{"compound": "NbSi6Ta3V6", "space_group": "Amm2", "method": "vdW-DF2", "D(E) averaged from about 0.4 eV below to about 0.4 eV above EF [states/eV per atom]": 0.739}
{"compound": "Ga2HgS2Se2", "space_group": "C2", "system": "Li_i^{0}, 35-atom cell", "method": "r2SCAN meta-GGA", "maximum change in position of a host atom [Å]": 0.181}
{"compound": "3R-CuLaO2", "system": "Pt_Cu, 1 in 8", "method": "GGA-PBEsol", "net spin magnetisation per cell [Bohr magnetons]": 1, "max. atomic spin moment ms [Bohr magnetons]": 0.398}
{"compound": "Ba6NO3F2", "space_group": "C2/m", "system": "(010) surface, 5.9 Å film", "method": "GGA-PBEsol", "surface energy γ [J/m2]": 0.49}